Calculated properties

crystal	space group	case	theory	specific surface energy [J/m²]
Sr$_{4}$V$_{4}$O$_{11}$	No. 5	(20$\bar{3}$)-oriented surface	r²SCAN	1.16
CdAl$_{4}$As$_{4}$Se	No. 44	(110)-oriented surface	r²SCAN	0.89